Computed values

When Al on Ge's site next to N on Ge's site in diamond-cubic Ge (Fd-3m) (net spin 1 μB at charge -1 and 0 μB at charge -2) is calculated with r2SCAN (remark: one charge is never the lowest (negative U); the carrier changes its orbital on the way; such barriers missed their lab check, and real ones can be far lower), the classical electron capture barrier at charge -1 from the configuration coordinate diagram is 0.03 eV, the Eb (Marcus), electron capture, q = -1 is 0.02 eV and the non-radiative hole-capture barrier by Marcus theory, starting from charge state -2 is 0.02 eV.
When H adatom on Si-terminated PtSi(011) (axes b < a < c) at an I precoverage of 6.3 nm⁻² (1.58 nm² cell) is calculated with r2SCAN+rVV10//rev-vdW-DF2 (remark: the same calculation in rev-vdW-DF2 missed its lab check on clean surfaces; the surface itself rearranges), the ΔEf (vs. H2(g)) is 0.01 eV and the weakening of adsorption relative to the clean surface (positive if weaker) is 0.83 eV.